Task: estimate the r2SCAN+rVV10//rev-vdW-DF2 result for *CHCHCCHO → *CHCHCCO + *H over Ru(10-15) (remark: not checked against measurements).
Answer: reaction energy (each species adsorbed separately) -0.12 eV

Task: estimate the optB88-vdW//rev-vdW-DF2 result for the reaction NH3* + Br* → NH2* + HBr* on Mo(110) precovered with 3.6 Br per nm² (surface cell area 1.12 nm²) (remark: not checked against measurements).
Answer: reaction energy (each species adsorbed separately) 1.55 eV

Task: estimate the rev-vdW-DF2//r2SCAN+rVV10 result for the reaction O-H* + MoCp2H2 → O-MoH(C5H5)2* + H2 (MoCp2H2 = bis(cyclopentadienyl)dihydridomolybdenum) at a full inhibitor layer of (dimethylamino)trimethylsilane (bound by SiMe3(NMe2) + H* → SiC3H9* + C2H7N; 2.8 per nm²), less one molecule per cell, on amorphous SiO2 with 4.1 OH per nm² (1.45 nm² cell) (remark: not checked against measurements; one patch of a glass that a learned potential made; the slab has a lower form).
Answer: reaction energy (from the separated reactants to the adsorbed products) 0.18 eV and reaction energy (from the separated reactants to the separated products) 0.07 eV

Task: estimate the rev-vdW-DF2 result for the reaction RhCl(CO)* → Rh(CO)* + Cl* on Rh(211) (remark: this method puts whole depositions too far uphill).
Answer: reaction energy (each species adsorbed separately) -0.15 eV

Q: What does rev-vdW-DF2 give for the Ir(111) surface step O3(a) → O2(a) + O(a) (1.2 MeCp/nm² preadsorbed) (surface cell area 1.61 nm²) (remark: not checked against measurements; an adsorbed state may be short-lived; it may split as it lands)?
A: The reaction energy (each species adsorbed separately) is -2.16 eV.

Task: estimate the optB88-vdW//r2SCAN+rVV10 result for the reaction O-H* + MoOF4 → O-MoF4(OH)* on amorphous Ta2O5 with 4.7 OH per nm² (1.27 nm² cell) (remark: not checked against measurements; one patch of a glass that a learned potential made; other bonds change too; the slab has a lower form).
Answer: reaction energy (from the separated reactants to the adsorbed products, with the surface annealed) -1.55 eV

Task: estimate the r2SCAN+rVV10//rev-vdW-DF2 result for the reaction CH3C(CH2)NH2* → CH3C(CH2)NH* + H* on Ni/Si-terminated NiSi(111) (remark: not checked against measurements).
Answer: reaction energy (each species adsorbed separately) -0.40 eV

Q: What does rev-vdW-DF2 give for H2O* + Cl* → HCl* + OH* on the Si-terminated IrSi(011) surface (b < a < c) (remark: not checked against measurements)?
A: The reaction energy (each species adsorbed separately) is 0.51 eV.

Task: estimate the rev-vdW-DF2 result for the elementary step SiI4* + * → SiI3* + I* on C54-TiSi2(111) with Si termination (remark: not checked against measurements).
Answer: reaction energy (each species adsorbed separately) -1.30 eV

Task: estimate the optB88-vdW//r2SCAN+rVV10 result for the reaction [C2H3O2]* + Hf(NMe2)4 → NMe2* + [C2H3O2]Hf(NMe2)3* (Hf(NMe2)4 = tetrakis(dimethylamido)hafnium) at a full inhibitor layer of acetic acid (bound by AcOH + OH* → C2H3O2* + H2O; 4.1 per nm²) on amorphous MoO3 with an OH density of 4.1 nm⁻², as a model of native Mo oxide (1.46 nm² supercell) (remark: not checked against measurements; a structure isn't fully relaxed; one patch of a glass that a learned potential made; the reference layer relaxed to a lower form).
Answer: reaction energy (from the separated reactants to the adsorbed products) -1.36 eV

Q: What does HSE06-D3(BJ)//r2SCAN+rVV10 give for the ligand transfer F* + TiCl4 → Cl* + TiFCl3, which hands Cl to a top Al atom (originally bonded to 5 F) on α-AlF3(11-20) (1.39 nm² surface cell) (remark: not checked against measurements)?
A: The reaction energy (from the separated reactants to the separated products) is 0.04 eV, the reaction energy (from the separated reactants to the adsorbed products, before desorption) is -1.46 eV and the desorption energy of the gaseous product is 1.50 eV.

Task: estimate the r2SCAN+rVV10//rev-vdW-DF2 result for COH(ads) → CO(ads) + H(ads) on CoAl(110) with mixed Al/Co termination (remark: not checked against measurements; the slab's lower magnetic state isn't used).
Answer: reaction energy (each species adsorbed separately) -1.36 eV

Q: What does RPBE//rev-vdW-DF2 give for decomposition of adsorbed CCHC(CHC)CHC to adsorbed CCHCCHC and adsorbed CHC on the Co(0001) surface (remark: not checked against measurements)?
A: The reaction energy (each species adsorbed separately) is 0.20 eV.

Q: What does RPBE//rev-vdW-DF2 give for the reaction Al(CH3CH(CH2)CH3)3* + RhCl(PF3)2* → Al(CH3CH(CH2)CH3)3Cl* + Rh(PF3)2* on Al/Rh-terminated RhAl(110) (remark: this method puts whole depositions too far uphill)?
A: The reaction energy (each species adsorbed separately) is -0.85 eV.

Task: estimate the r2SCAN+rVV10 result for the reaction SbH3(g) → SbH2* + H* (dissociative adsorption) at neighbouring atoms of two dimers in one row (bare Ge and bare Ge) on clean Si(001)-2×1 (2.36 nm² cell) (remark: not checked against measurements).
Answer: reaction energy (from the separated reactants to the product) -1.94 eV

Q: What does optB88-vdW//rev-vdW-DF2 give for SiH2Cl2* → SiH2Cl* + Cl* on the Si-terminated NiSi2(111) surface (remark: not checked against measurements)?
A: The reaction energy (each species adsorbed separately) is -0.86 eV.

Q: What does rev-vdW-DF2 give for the reaction CH3NCH* → CH3N* + CH* on Mo/Si-terminated tetragonal MoSi2(110) (remark: not checked against measurements)?
A: The reaction energy (each species adsorbed separately) is -0.93 eV.

Q: What does rev-vdW-DF2 give for the reaction Al(N(CH3)2)(dmap)* → Al(N(CH3)2)* + dmap* on Al/Ni-terminated NiAl(110) (dmap: 1-dimethylamino-2-propoxide) (remark: this method puts whole depositions too far uphill)?
A: The reaction energy (each species adsorbed separately) is 1.14 eV.

Q: What does HSE06-D3(BJ)//r2SCAN+rVV10 give for the etch step (*N)SiF3 + HCl(g) → *NH + SiClF3(g) (HCl breaking the last Si-N back bond; once the site has reacted with 2 HF) on NH2/NH-terminated a-Si3N4 (4.3 NH2 nm⁻², 4.3 NH nm⁻²) (at the Si atom initially coordinated to three F at 1.58, 1.58 and 1.58 Å and one N at 1.67 Å, breaking the 1.67 Å bond, 1.16 nm² supercell) (remark: not checked against measurements; its edge-sharing tetrahedra may be unusually reactive; one patch of a glass that a learned potential made; one site of one small amorphous model; the surface is metastable, as it has a lower form)?
A: The reaction energy (from the separated reactants to the separated products) is 0.51 eV, the reaction energy (from the separated reactants to the adsorbed products, before desorption) is 0.12 eV and the desorption energy of the gaseous product is 0.40 eV.

Q: What does rev-vdW-DF2 give for the reaction Ti(N(CH3)2)2N* → Ti(N(CH3)2)2* + N* on N/Ti-terminated TiN(100) (remark: this method puts whole depositions too far uphill)?
A: The reaction energy (each species adsorbed separately) is 2.90 eV.

Q: What does ωB97M-V//r2SCAN+rVV10 give for the reaction [I]* + HfCp(NMe2)3 → NMe2* + [I]Hf(C5H5)(NMe2)2 (HfCp(NMe2)3 = (cyclopentadienyl)tris(dimethylamido)hafnium) at a full inhibitor layer of iodoethane (bound by EtI → C2H5* + I*; 1.7 per nm²), less one molecule per cell, on amorphous HfO2 with 6.7 OH per 100 Å² of surface (1.19 nm² supercell) (remark: not checked against measurements; in the adsorbed product the ligand only bridges to the surface; one patch of a glass that a learned potential made)?
A: The reaction energy (from the separated reactants to the adsorbed products) is -0.50 eV.

Q: What does r2SCAN+rVV10//rev-vdW-DF2 give for the reaction Ni(cyclo[C(CHCH3)CHCHCHCH])(EtCp)* → Ni(EtCp)* + cyclo[C(CHCH3)CHCHCHCH]* on Ni-terminated δ-Ni2Si(100) (axes b < a < c) (remark: this method puts whole depositions too far uphill)?
A: The reaction energy (each species adsorbed separately) is -0.23 eV.

Task: estimate the rev-vdW-DF2 on r2SCAN+rVV10 geometries result for the reaction Si-O + HF → Si-F + H-O of one molecule with one Si-O bond in organosilicate glass (SiCOH) with two methyl groups to three Si (modelled as Si27C18O45H54) (at one 1.63 Å bond picked as typical, with the attacked Si bonded to 3 O and 1 C, and the leaving O to 2 Si at an angle of 148° to the bond) (remark: the same calculation in r2SCAN+rVV10 missed its lab check on reaction energies; the glass is a bond-switching model).
Answer: reaction energy (from the free gas and the empty glass, negative if favourable) -0.27 eV

Q: What does rev-vdW-DF2//r2SCAN+rVV10 give for the reaction SiH3Me → SiH2Me* + H* (opening one of the surface's Si-Si bonds; SiH3Me = methylsilane) on hydrogen-terminated silicon (110) surface with one H atom on each topmost Si (1.25 nm² supercell) (remark: not checked against measurements)?
A: The reaction energy (from the separated reactants to the adsorbed products) is 0.83 eV.

Q: What does RPBE//rev-vdW-DF2 give for the reaction RuO* → Ru* + O* on Ru/Si-terminated CsCl-type RuSi(110) (remark: this method puts whole depositions too far uphill)?
A: The reaction energy (each species adsorbed separately) is 0.10 eV.

Task: estimate the optB88-vdW//rev-vdW-DF2 result for Al(CH3O)Cl2* → Al(CH3O)Cl* + Cl* on the Al-terminated Al3Ta(110) surface (remark: this method puts whole depositions too far uphill).
Answer: reaction energy (each species adsorbed separately) 0.60 eV

Q: What does ωB97M-V//r2SCAN+rVV10 give for the reaction aniline → NHPh* + H* (by N-H scission) on hydroxylated hexagonal La2O3(0001), with 10.0 OH per nm² (1.20 nm² cell) (remark: not checked against measurements; the product is barely a minimum; the slab has a lower form; the surface has many forms, and lower ones may exist)?
A: The reaction energy (from the separated reactants to the adsorbed products) is -0.64 eV.

Q: What does rev-vdW-DF2 give for the reaction Al(CH3)Cl2* → Al(CH3)Cl* + Cl* on Al-terminated θ-CuAl2(001) (remark: this method puts whole depositions too far uphill)?
A: The reaction energy (each species adsorbed separately) is 0.10 eV.

Q: What does PBE0-D3(BJ) on r2SCAN+rVV10 geometries give for the reaction Si-O + NH3 → Si-NH2 + H-O of one molecule with one Si-O bond in phosphorus-doped oxide (PSG) with 1 P per 8 Si (Si32P4O74 cell) (at one 1.63 Å bond picked for a low transition state and for a low product, with the attacked Si bonded to 4 O, and the leaving O to 1 P and 1 Si at an angle of 155° to the bond) (remark: the same calculation in r2SCAN+rVV10 missed its lab check on reaction energies; the glass is a bond-switching model)?
A: The reaction energy (from the free gas and the empty glass, negative if favourable) is -0.28 eV.

Task: estimate the rev-vdW-DF2 result for the reaction AlF* → Al* + F* on Al-terminated γ-TiAl(110) (remark: this method puts whole depositions too far uphill).
Answer: reaction energy (each species adsorbed separately) 0.82 eV

Q: What does HSE06-D3(BJ)//r2SCAN+rVV10 give for the reaction Ru(tmm)(CO)3 → Ru(tmm)(CO)2* + CO (Ru(tmm)(CO)3 = tricarbonyl(trimethylenemethane)ruthenium) on amorphous Si2N2O with 1.7 NH2, 3.4 OH and 3.4 NH per nm² (1.18 nm² cell) (remark: not checked against measurements; its edge-sharing tetrahedra may be unusually reactive; one patch of a glass that a learned potential made; the slab has a lower form)?
A: The reaction energy (from the separated reactants to the adsorbed products) is 0.46 eV, the reaction energy (from the separated reactants to the separated products) is 0.70 eV and the desorption energy of the gaseous product is 0.24 eV.

Q: What does rev-vdW-DF2//r2SCAN+rVV10 give for the reaction O-H* + SiMe2(NMe2)2 → O-SiMe2(NMe2)* + HNMe2 (SiMe2(NMe2)2 = bis(dimethylamino)dimethylsilane) on amorphous TiO2 with 4.1 OH per 100 Å² of surface (1.46 nm² supercell) (remark: not checked against measurements; one patch of a glass that a learned potential made)?
A: The reaction energy (from the separated reactants to the adsorbed products) is -1.82 eV, the reaction energy (from the separated reactants to the separated products) is -1.26 eV and the desorption energy of the gaseous product is 0.56 eV.